crystal & space group & method & magnetic moment per atom [μB/atom] \\
\hline
Mn2Fe2Hg9 & I-43m & PBE & 0.92 \\
manganese & I4/mmm & WC & 0.00 \\
Zn2V2CrO8 & Cmce & r²SCAN & 0.31 \\
LiCrRhO4 & Imma & PBE+U & 0.29 \\